{"compound": "elementary step H2* → 2 H* on CoAl(110) with mixed Al/Co termination", "method": "r²SCAN+rVV10//rev-vdW-DF2", "remark": "the same calculation in rev-vdW-DF2 missed its lab check; it probably has a faster way to split; the saddle is mainly another motion than the bond's breaking; the slab's lower magnetic state isn't used", "Ea from the adsorbed reactant [eV]": 0.01, "Ea,app (from the gas-phase reactant) [eV]": -0.03}
{"compound": "the gas-phase dissociative electron attachment e⁻ + FeOBr2 → FeOBr + Br⁻", "method": "ωB97M-V//ωB97X-D3(BJ)", "remark": "not checked against measurements; the double hybrid and the other functionals disagree", "thermodynamic threshold (T = 0 K) [eV]": -1.70}
{"compound": "amorphous indium gallium zinc oxide with an atomic ratio of In:Ga:Zn = 2:1:1", "system": "O atom (bonded to 2 In and 1 Ga at 1.80 to 2.16 Å), defect-free, quenched sample 5", "method": "r²SCAN with semicore states", "remark": "such values missed their lab check; a learned potential made the glass", "¹⁷O quadrupolar coupling constant C_Q [MHz]": -3.58}
{"compound": "tetragonal (P42/nmc) ZrO2 with In on 6.25% of the cation sites and Nb on 6.25% of the cation sites", "system": "stress-free, one quasi-random Zr28In2Nb2O64 cell", "method": "DFT (LDA)", "remark": "not checked against measurements", "shortest pseudocubic lattice parameter [angstrom]": 5.030, "second-longest pseudocubic lattice parameter [angstrom]": 5.033, "longest pseudocubic lattice constant [angstrom]": 5.137}
{"compound": "bare W(110) substrate", "system": "ordered monolayer of the thiol C8H18S (R-SH → RS* + ½ H2, R = octyl), 4.72 molecules per nm², 1 per cell", "method": "BEEF-vdW on rev-vdW-DF2 geometries", "remark": "this kind of calculation missed its lab check; such changes were mostly too negative", "work function difference (coated minus uncoated) [eV]": -1.96}
{"compound": "the transition state of the gas-phase protolysis Mo(CH2CHCH2)Cp(CO)2 + HI → MoCpI(CO)2 + CH3CHCH2", "system": "singlet path", "method": "ωB97X-D3(BJ)", "bond-forming H···C distance [angstrom]": 1.42, "forming-bond H-C Mayer BO": 0.35}
{"compound": "gaseous CoHF⁻", "system": "triplet, anion of: fluorohydridocobalt", "method": "ωB97X-D3(BJ)", "charge on the Co atom from Hirshfeld population analysis (HPA) [e]": -0.29, "charge on the H atom from Hirshfeld population analysis (HPA) [e]": -0.25, "charge on the F atom from Hirshfeld population analysis (HPA) [e]": -0.46, "net Hirshfeld spin population at the Co site": 1.97, "net Hirshfeld spin population at the H site": 0.00, "net Hirshfeld spin population at the F site": 0.04}
{"compound": "amorphous In-Ga mixed oxide with a molar In-to-Ga ratio of 1:1", "system": "In atom (neighbours O at 2.09, 2.21, 2.25, 2.33 and 2.35 Å; nearest metal Ga at 3.15 Å; 2.07 Å from the defect) with the most spin in its sphere at an O vacancy (charge +1; the missing O was bonded to 3 In; nearest metals In at 2.0 Å, In at 2.1 Å, In at 2.5 Å, Ga at 3.4 Å and In at 3.4 Å)", "method": "HSE06 on r²SCAN geometries", "remark": "a learned potential made the glass; this form is never the stable one in HSE06", "atomic s spin population ρs in the PAW sphere [electrons]": 0.148, "p contribution to the atom's net spin in its projector augmented-wave (PAW) sphere [electrons]": 0.083, "d-orbital spin population in the atom's PAW sphere [electrons]": 0.006}
{"compound": "clean (111) surface of copper", "system": "one impact of a neutral 5 eV H atom, incident along the normal, aimed at a point 0.1 Å from the highest Cu atom, on a line that passes 0.10 Å from Cu at the top and 1.36 Å from Cu 2.1 Å below the top, slab at 0 K, depths below the host's highest atom, negative above it", "method": "r²SCAN molecular dynamics", "remark": "one trajectory, not a mean; leaves out the loss to the electrons, which may be larger", "projectile dNN (t = 0.3 fs) [angstrom]": 2.81, "projectile dNN (t = 2.2 fs) [angstrom]": 2.18, "projectile dNN (t = 4 fs) [angstrom]": 1.55, "projectile dNN (t = 6.2 fs) [angstrom]": 0.91, "projectile dNN (t = 6.5 fs) [angstrom]": 0.91, "projectile dNN (t = 8.5 fs) [angstrom]": 1.49}
{"compound": "gas-phase dissociative electron attachment e⁻ + MoCpMe2 → MoCpMe + CH3⁻", "method": "B2GP-PLYP-D3(BJ)//ωB97X-D3(BJ)", "remark": "not checked against measurements; a ground state's spin is unsure", "thermodynamic threshold (T = 0 K) [eV]": 2.28}
{"compound": "monolayer GaSe-type AlS on a polar monolayer of CuInP2S6", "system": "√3×√3 on 1×1 cells, rotated by 30°, the polar layer strained to fit, as the polar layer's dipole switches from away from GaSe-type AlS to toward it", "method": "r²SCAN+rVV10", "remark": "not checked against measurements", "energy change ΔE [meV Å⁻²]": -1.74, "shift of the electrostatic potential in the vacuum above relative to that in the vacuum below [V]": 1.056, "change in the conduction band offset (GaSe-type AlS's edge minus the polar layer's) [eV]": -0.628, "change in the mean electrostatic potential at GaSe-type AlS's atoms relative to the polar layer's [V]": 0.572}
{"compound": "the aqueous half-reaction [WO2(OH)(H2O)3]⁺ + e⁻ ⇌ [WO(OH)3(H2O)2]", "method": "r²SCAN-D4/SMD//B3LYP-D4 with no outer waters and a literature proton hydration energy", "remark": "the same calculation in ωB97M-V/SMD missed its lab check; the method's mean absolute error on like measurements is 0.26 V", "standard-state reduction potential referenced to SHE [V]": -0.53}
{"compound": "CdF2(111)", "system": "reaction Cd* + F* + CH4(g) → Cd(CH3)* + HF(g) at a top Cd atom (originally bonded to 7 F), 1.50 nm² cell", "method": "rev-vdW-DF2//r²SCAN+rVV10", "remark": "not checked against measurements; a state may be metastable", "energy of reaction for ligand uptake [eV]": 1.90}
{"compound": "monoclinic zirconium(IV) oxide", "system": "Re atom occupying a Zr lattice site, net spin 2 μB at charge +1 and 3 μB at charge 0", "method": "DFT-r2SCAN", "remark": "a lower electronic state was found; from an extrapolated curve; such barriers missed their lab check, and real ones can be far lower", "classical electron-capture energy barrier from the crossing of the configuration-coordinate curves, initial charge +1 [eV]": 0.02}
{"compound": "Cs (single atom) / free-standing pristine hexagonal SiO2 bilayer", "system": "where it lands, in a periodic sheet of 84 atoms", "method": "r²SCAN+rVV10", "HOMO energy relative to the vacuum level on the atom's side [eV]": -1.86, "E_LUMO − E_vac (atom side) [eV]": -1.72}
{"compound": "H2O2-mediated Ge–O bond scission in the GeO2 model cluster GeCl(OH)2-OGeH3 in water without cleavage of the etchant's O–O bond", "system": "3 further explicit waters, etchant at 1 mol/L, associative path", "method": "r²SCAN-D4/SMD//B3LYP-D4", "remark": "this method missed its lab check", "G(product complex) − G(separated reactants) at 25 °C [kJ mol⁻¹]": 30.5}
{"compound": "Ga dangling bond (backed by three N) with added O near the interface of SiO2 on the polar faces of GaN", "system": "0.6 Å into the GaN from interface 1, the Ga face, (0001), of GaN against SiO2", "method": "HISS", "remark": "one site in one model; a metastable level in HSE06; a lower structure may be missing; the passivant also bonds to other atoms; a nearby site is lower; a lower state of another sort isn't counted; the same calculation in HSE06 missed its lab check", "ε(+1/0) − E_VBM, GaN [eV]": 1.41}
{"compound": "the gas-phase dissociative electron attachment e⁻ + SnMe3(SiH3) → SnMe2(SiH3)⁻ + CH3", "method": "r²SCAN-D4//ωB97X-D3(BJ)", "remark": "not checked against measurements", "thermodynamic threshold (T = 0 K) [eV]": 0.76}
{"compound": "BSG (Si30B8O72, B:Si = 4:15)", "system": "reaction B-O + HF → B-F + H-O of one molecule with one B-O bond, at one 1.38 Å bond picked for a low product, with the attacked B bonded to 3 O, and the leaving O to 2 B at an angle of 130° to the bond", "method": "transition-state theory on r²SCAN+rVV10", "remark": "not checked against measurements; the glass is a bond-switching model; no tunnelling or back reaction", "log10 of the pre-exponential factor in s⁻¹ at 25 °C, including the zero-point contribution": 13.9, "log10 rate coefficient (s⁻¹, molecule already at the bond, 400 °C)": 6.8, "log10 per-bond rate (s⁻¹, equilibrated with 1 bar of gas, 400 °C)": 2.9, "log10 of the pre-exponential factor in s⁻¹ at 400 °C, including the zero-point contribution": 13.0, "log10 rate coefficient (s⁻¹, molecule already at the bond, 900 °C)": 9.1, "log10 per-bond rate (s⁻¹, equilibrated with 1 bar of gas, 900 °C)": 4.1}
{"compound": "hexagonal lanthanum sesquioxide", "system": "La monovacancy, charge -2, spin 1/2, about Cs symmetry, nucleus: O with 1 O at 2.41 Å and 6 La at 2.73 to 2.87 Å, with the most spin", "method": "DFT-HSE06", "remark": "this charge is never the stable one; the state is in doubt", "l = 1 component of the spin population in the atom's PAW sphere [electrons]": 0.561}
{"compound": "beta1-NiZn", "space_group": "P4/mmm, #123", "system": "(111) top surface, current in that plane and perpendicular to [1-10], single crystal with fully diffuse surfaces", "method": "r²SCAN + a Boltzmann size-effect model", "remark": "not checked against measurements; its bulk resistivity comes from a calculation that missed its lab check", "thin-film resistivity at 295 K and 5 nm thickness [μΩ-cm]": 9.40, "thin-film resistivity at 295 K and 10 nm thickness [μΩ-cm]": 6.59, "thin-film resistivity at 295 K and 20 nm thickness [μΩ-cm]": 4.94}
{"compound": "rutile TiO2", "space_group": "P42/mnm", "system": "interstitial H, charge 0, spin 1/2, about C1 symmetry, nucleus: Ti with 6 O at 1.90 to 2.01 Å, 3.56 Å from the atom with the most spin", "method": "DFT-HSE06", "remark": "hardly checked against measurements for such a metal; much of the isotropic part may be the PAW potential's error; the orbital term is left out, and may be large", "principal titanium-47 hyperfine parameter closest to zero [MHz]": -2.86, "⁴⁷Ti principal hyperfine coupling constant (intermediate in magnitude) [MHz]": -2.92, "largest-magnitude principal value of the ⁴⁷Ti hyperfine tensor [MHz]": -4.24, "a_iso^core(⁴⁷Ti) [MHz]": 1.15}
{"compound": "β-Ga2O3", "space_group": "C2/m", "system": "Fe on Ga's site, octahedral Ga site, charge +2, 3 unpaired electrons, no free-carrier scattering, 1e20 defects/cm³", "method": "r²SCAN + T-matrix and Boltzmann transport", "remark": "this method missed its lab check on dopants that give free carriers; the defect's scattering is probably a little low; leaves out scattering by the defect's spin or reorientation; the change in the bonds probably reaches beyond the atoms calculated; the longest shear waves are probably too slow", "average rate of phonon scattering by defects at 1 THz from bond-stiffness changes alone [ns⁻¹]": 0.51}
{"compound": "methylated amorphous SiO2 (a model of SiOCH), with 2.8 Si-CH3 and 1.4 OH per nm²", "system": "reaction Ru(tmm)(CO)3 → Ru(tmm)(CO)2* + CO (Ru(tmm)(CO)3 = tricarbonyl(trimethylenemethane)ruthenium) at a full inhibitor layer of octylphosphonic acid (bound by OctPO3H2 + OH* → PC8H18O3* + H2O; 0.7 per nm²), 1.45 nm² cell, gas at 10 Pa", "method": "transition-state theory on HSE06-D3(BJ)//r²SCAN+rVV10", "remark": "not checked against measurements; a spectator ligand has slipped on or left its metal; from a constrained structure, not a true saddle; one patch of a glass that a learned potential made; the constraint may raise the top; the slab may have a lower form; the true top may be higher; with estimated vibrations", "base-10 logarithm of the per-site net rate in s⁻¹ at 150 °C, assuming no competing reactions": -22.3, "base-10 logarithm of the per-site net rate in s⁻¹ at 250 °C, assuming no competing reactions": -18.2, "base-10 logarithm of the per-site net rate in s⁻¹ at 350 °C, assuming no competing reactions": -15.3}
{"compound": "the aqueous cleavage of the Si-O bond of Si(OH)3-OAl(OH)2(H2O) (a cluster model of a silicate of Al) by HF", "system": "3 further explicit waters, etchant at 1 mol/L, associative path", "method": "r²SCAN-D4/SMD//B3LYP-D4", "remark": "this method missed its lab check; the change with temperature is unreliable; the metal has fewer neighbors than in many solids, so may react far more easily than its film; the metal may hold too few waters; forms with a further bridge, which can be much lower, were left out", "log10 of the reaction rate per bond in 1/s from the Eyring equation at 80 °C with 1 M etchant": 4.6}
{"compound": "polar orthorhombic (Pca21) ZrO2 with Mg on 9.38% of the cation sites and compensating vacancies on 4.69% of the O sites", "system": "stress-free, one quasi-random Zr29Mg3O61 cell, uniform polarization reversal with oxygen crossing the cation planes, through Pbcm", "method": "DFT-r2SCAN", "remark": "the same calculation in r2SCAN+rVV10 missed its lab check; a more distorted form of the stress-free polar phase is lower; real films switch at far lower fields", "intrinsic coercive field from max. dE/dP along the path, forward switching [MV/cm]": 17.1, "ideal coercive field from the steepest point of the switching energy profile, backward [MV/cm]": 12.7}
{"compound": "gaseous nacnac", "system": "name: the neutral radical of the N,N'-dimethyl-2,4-pentanediiminato ligand", "method": "B2GP-PLYP-D3(BJ)//ωB97X-D3(BJ)", "remark": "spin-contaminated", "AEA [eV]": 1.85}
{"compound": "Si0.5Ge0.5(100)-(2×1), with one H on each dimer atom", "system": "reaction Ge-H* + aniline → Ge-NHPh* + H2, 1.22 nm² cell", "method": "rev-vdW-DF2//r²SCAN+rVV10", "remark": "not checked against measurements; one random arrangement of the alloy", "overall reaction energy, separated reactants to separated products [eV]": -0.08}
{"compound": "CH2C(CH2)NH2 on Ni-terminated delta-Ni2Si(100) (axes b < a < c)", "method": "r²SCAN+rVV10//rev-vdW-DF2", "remark": "the same calculation in rev-vdW-DF2 missed its lab check", "ΔEf (vs. CH4(g), NH3(g), H2(g)) [eV]": 2.09}
{"compound": "wurtzite-structure AlN containing 4.17 at.% lithium and 8.33 at.% silicon relative to total cations", "system": "stress-free, one quasi-random Al42Si4Li2N48 cell", "method": "DFT (LDA)", "remark": "the same calculation in r2SCAN+rVV10 missed its lab check", "kt2 (electromechanical coupling) [%]": 7.9}
{"compound": "Cl-covered Si(110)", "system": "reaction GeH2(g) + Cl* → GeH2Cl* (insertion in a surface bond) at a surface Si atom, 1.25 nm² cell", "method": "rev-vdW-DF2//r²SCAN+rVV10", "remark": "not checked against measurements; includes the strain of a crowded layer", "barrier height referenced to the adsorbed state [eV]": 0.48, "apparent activation energy (TS relative to the separated reactants) [eV]": 0.04, "barrier for the reverse reaction [eV]": 0.17, "effective energy barrier (largest climb from any state to any later state on the path) [eV]": 0.48}
{"compound": "CCHCHCHC* on the Si-terminated hexagonal MoSi2(10-11) surface", "method": "optB88-vdW//rev-vdW-DF2", "remark": "the same calculation in rev-vdW-DF2 missed its lab check", "formation energy referenced to gas-phase CH4 and H2 [eV]": 5.60}